DFT results

Q: What does HSEsol give for a KLi2AcBi2(11-20) slab (P-3m1) (4.9 Å film)?
A: The electron affinity is 2.31 eV.

Task: estimate the r²SCAN+D3(BJ) result for Sn2BiSbSe6 (R3).
Answer: volume 28.8 Å³/atom

Q: What does HSE06 give for the neutral lanthanum vacancy in La2Ni4AgP3 (P-4m2) (30-atom cell)?
A: The density of states within about 0.4 eV of the Fermi level is 0.388 states/eV per atom.

Q: What does PET-OMat-S (machine-learned potential) give for a BaHfS3(001) slab (Pnma) (3.5 Å film)?
A: The surface energy is 0.82 J/m2.

Task: estimate the LDA result for a 2D form of TiCl2 (R3m) (2 layers).
Answer: ionization energy 4.46 eV

Task: estimate the PBEsol result for substitutional manganese on the nickel site (5-fold site) in HfTi2Ni2Si3 (Pm) (1 in 8).
Answer: substitution energy 0.00 eV

Task: estimate the HSE06 result for a neutral lithium antisite on the sodium site in Na2LiRhH6 (P-3m1) (60-atom cell).
Answer: calculated widest gap near the Fermi level 3.968 eV and calculated gap between filled and empty levels 3.968 eV

Task: estimate the PET-OMat-S (machine-learned potential) result for the (101) surface of NiCuIn4 (P4/mmm) (3.6 Å film).
Answer: surface energy 0.63 J/m2

Q: What does PBEsol+D3(BJ) give for a PuGe3(111) slab (Pm-3m) (4.8 Å film) (remark: not the ground state; doubtful)?
A: The density of states within about 0.2 eV of the Fermi level is 1.958 states/eV per atom.

Q: What does PBEsol+DMFT give for MoGe11N16 (P2/m)?
A: The largest lasting moment of a d shell in the paramagnet is 1.719 μB and the largest instantaneous moment of a d shell is 2.173 μB.

Task: estimate the MACE-MPA-0 (machine-learned potential) result for MgHfBi (I4/mmm).
Answer: formation energy -0.18 eV/atom

Q: What does MACE-MPA-0 (machine-learned potential) give for CdAlInO4 (Imma)?
A: The bulk modulus is 142 GPa.

Task: estimate the HSE12 result for a La3In2Ga2(010) slab (C2/m) (10.4 Å film).
Answer: work function 3.07 eV

Q: What does PBEsol give for Cs2PtF4Cl2 (I4/mmm)?
A: The mean electron effective mass is 0.93 m_e.

Task: estimate the rVV10 result for a 2D form of SbVS4 (C2/m) (2 layers).
Answer: calculated band gap 0.00 eV

Q: What does rSCAN give for In4Ga12AsSe15 (P1)?
A: The calculated widest gap near the Fermi level is 0.711 eV and the calculated gap between filled and empty levels is 0.000 eV.